Calculated properties

Q: What does DFT (PBE) give for trigonal ordered Cd₀.₅Mg₀.₅S₀.₅Se₀.₅ (space group P3m1, No. 156) (under biaxial strain of -0.75% in the (0001) plane)?
A: The strain normal to the (0001) plane is 0.655 %.

Q: What does PBE+D3(BJ) give for rhombohedral MnPbI₄ (space group R3̄m, No. 166) (under biaxial strain of +1% in the (0001) plane)?
A: The strain normal to the (0001) plane is -0.721 %.

Task: estimate the r2SCAN meta-GGA result for Hf5Ga3 (space group P63/mcm) (-2.4% biaxial strain in the (0001) plane).
Answer: strain normal to the (0001) plane 1.476 %

Task: estimate the PBE+D3(BJ) result for trigonal ordered HfS₀.₅Se₁.₅ (space group P3m1, No. 156) (under biaxial strain of -2% in the (0001) plane).
Answer: strain normal to the (0001) plane 0.783 %

Task: estimate the PBE+D3(BJ) result for rhombohedral Sb₂STe₂ (space group R3m, No. 160) (under biaxial strain of +0.5% in the (0001) plane).
Answer: strain normal to the (0001) plane -0.560 %

Task: estimate the PBE+D3(BJ) result for 1T-TaSe2 (space group P-3m1) (-3% biaxial strain in the (0001) plane).
Answer: strain normal to the (0001) plane 1.641 %

Task: estimate the PBE+D3(BJ) result for rhombohedral Sb₂Se₂Te (space group R3m, No. 160) (under biaxial strain of +1.5% in the (0001) plane).
Answer: strain normal to the (0001) plane -1.649 %

Task: estimate the DFT (PBEsol) result for Cd4TeSSe2 (space group P3m1) (+1.5% biaxial strain in the (0001) plane).
Answer: strain normal to the (0001) plane -1.387 %

Q: What does DFT (PBE) give for Rb2PdC2 (space group P-3m1) (+0.75% biaxial strain in the (0001) plane)?
A: The strain normal to the (0001) plane is -0.061 %.

Task: estimate the DFT (PBE) result for hexagonal MoSiC₂ (space group P6₃mc, No. 186) (under biaxial strain of +2% in the (0001) plane).
Answer: strain normal to the (0001) plane -1.057 %

Task: estimate the PBE+D3(BJ) result for trigonal ordered Ta₀.₅Nb₀.₅S₀.₅Se₁.₅ (space group P3m1, No. 156) (under biaxial strain of -1.5% in the (0001) plane).
Answer: strain normal to the (0001) plane 0.770 %

Q: What does DFT (PBEsol) give for rhombohedral ordered In₀.₂Ga₀.₈As₀.₂Sb₀.₈ (space group R3m, No. 160) (under biaxial strain of +1% in the (0001) plane)?
A: The strain normal to the (0001) plane is -0.539 %.

Q: What does DFT-LDA give for trigonal GaIn₄ScN₆ (space group P3m1, No. 156) (under biaxial strain of +1% in the (0001) plane)?
A: The strain normal to the (0001) plane is -0.960 %.

Task: estimate the DFT (PBE) result for rhombohedral Te₃MoO₁₂ (space group R3̄, No. 148) (under biaxial strain of +0.5% in the (0001) plane).
Answer: strain normal to the (0001) plane -0.357 %

Task: estimate the PBE+D3(BJ) result for rhombohedral MoSTe (space group R3m, No. 160) (under biaxial strain of +1.5% in the (0001) plane).
Answer: strain normal to the (0001) plane -0.872 %

Q: What does rev-vdW-DF2 give for rhombohedral graphite (carbon) (space group R3̄m, No. 166) (under biaxial strain of -0.75% in the (0001) plane)?
A: The strain normal to the (0001) plane is -0.154 %.